Calculated properties

crystal & method & nearest surface Si distance from adsorbate Ti [Å] & shortest bond between an Ti atom of the adsorbate and an Ti atom of the surface [Å] & nearest surface Ti distance from adsorbate Cl [Å] & intra-adsorbate Ti–Cl bond length [Å] \\
\hline
TiCl adsorbate on a Si/Ti-terminated (131) slab of C54-type TiSi$_{2}$ (bulk axes a < b < c) & rev-vdW-DF2 & 2.31 & 2.91 & 2.46 & 2.42 \\